r²SCAN+rVV10 predicts that aniline adsorbed on bare β-Mo2N(001) (coverage 0.69 per nm², intact) (remark: the surface is metastable, as it has a lower form) has a surface distortion energy of 0.65 eV, an adsorbate deformation energy of 1.84 eV, an interaction term of the adsorption energy, with adsorbate and surface in their deformed geometries of -5.16 eV and a ΔEc,nl on adsorption (nonlocal dispersion term) of -0.72 eV.